Computed values

Formula; System; Method; Remark; Result
Si(100)-(2×1) slab fully F-capped at the dimers, one F per dimer atom; etch step (*Si)2(*SiF)Si• + CHF3(g) → (*Si)2(*SiF)SiF + CHF2(g) (the dangling bond taking F from CHF3), in-plane supercell area: 1.18 nm2; r²SCAN+rVV10; -; bond distance of the new Si–F bond in the final state 1.60 Å
amorphous SiO₂ with 4.1 OH groups/nm²; "Cl atom (in ClZr; bonded to Zr) of the adsorbed product of the step O-H* + (O)2ZrCl2* → (O)3ZrCl* + HCl (earlier: ZrCl4 binds at O-H and loses Cl as HCl, then the grafted group loses Cl as HCl to another O-H), surface coverage 0.69 nm⁻²"; r²SCAN ΔSCF on r²SCAN+rVV10 geometries; "its lab check passed, but had no case like this; one small patch, and a learned potential made the glass; the surface is metastable, as it has a lower form; the product may have lower forms"; Cl 2p3/2 XPS binding energy referred to the vacuum level of the surface before adsorption and calibrated to a single measured peak 205.04 eV
peroxide-type STH defect (q = +2) in a-InGaZnO (In/Ga/Zn = 2/3/1); -; HSE06 (relaxed in HSE06); "a learned potential made the glass; not checked against measurements, and a related check on crystals missed"; standard deviation over sites at the top of the valence band of the effective correlation energy U 0.48 eV
Si dangling bond (backed by two N and one O) with P in place of the Si near the interface of SiO2 on Si3N4; at a depth of 0.7 Å in amorphous Si₃N₄ from interface 2; DFT-HSE06; one site in one model; "spin-only total magnetic moment of the supercell, charge state -2 0.00 μ_B; shortest bond distance from the P atom, to a neighbouring N, charge state -2 1.679 Å; IAO charge of the P atom, charge state -2 0.47 e"
a free-standing (210) film of 16 cation layers cut from rock salt (Fm-3m) MgO; 2×1 cell, with 4 H2O taken up on each face per 39 Å² cell; r²SCAN+rVV10; "not checked against measurements; sensitive to the arrangement of H; the k-mesh can miss a band edge"; "VBM depth below the mean vacuum level of the two faces 4.14 eV; electron affinity χ (two-surface average) 0.66 eV; theoretical Eg (counting any surface states) 3.49 eV"
gaseous TiF4(PH3); name: tetrafluoro(phosphine)titanium; ωB97M-V//ωB97X-D3(BJ); not checked against measurements; "vertical IP 11.37 eV; ionization energy (adiabatic, cation in loosely held pieces) 9.65 eV; electron affinity at the fixed neutral geometry 0.62 eV; adiabatic EA (anion relaxes to weakly associated fragments) 1.75 eV; vertical detachment energy (VDE) of the anion as a loosely bound fragment complex 2.93 eV"
the reaction RuOF4(g) + 3 CO(g) → Ru(s) + 2 CF2O(g) + CO2(g); -; CCSD(T) with measured sublimation enthalpies; -; change in enthalpy on reaction, ΔH, at 298 K -5.69 eV
the reaction Al(CH2CHCH2)(CH3)2* → Al(CH2CHCH2)(CH3)* + CH3* on Al/Co-terminated CoAl(110); -; harmonic transition-state theory on r²SCAN+rVV10//rev-vdW-DF2; "the same calculation in rev-vdW-DF2 missed its lab check on barriers; the path may not begin at the reactant's pose; the slab's lower magnetic state isn't used"; "log10 of the reverse reaction rate per site in s⁻¹ at unit coverages and 300 °C 4.5; log10 of the reaction probability per gas-surface collision at 300 °C 0.0"
gaseous WO2H; name: hydridodioxotungsten; ωB97M-V without VV10//ωB97X-D3(BJ); not checked against measurements; mean static electronic polarisability 6.97 Å³
clean (110) surface of tungsten; hexanethiol adsorbed, A = 1.13 nm², P = 10 Pa; transition-state theory on r²SCAN+rVV10; -; log10 of the equilibrium site occupancy (fraction of sites) by the intact molecule at 250 °C, neglecting reactions 0.0
an isolated pair of neutral O and La atoms; lowest electronic state found; scalar-relativistic r²SCAN; the basis may hold a barely bound electron too tightly; ε_HOMO(R = 0.35 Å) -0.38 eV
N on O's site in amorphous InGaZnO4 (cooled at 270 K/ps); at an O site originally bonded to Zn at 1.93 Å, In at 2.06 Å, In at 2.13 Å; DFT-r2SCAN; "a learned potential made the glass; not checked against measurements, and a related check on crystals missed; a single hole may be bound too weakly; one site in one model; includes a lasting rearrangement of the glass"; "(+/0) CTL below the CBM 0.82 eV; (+/0) CTL above the VBM 0.51 eV"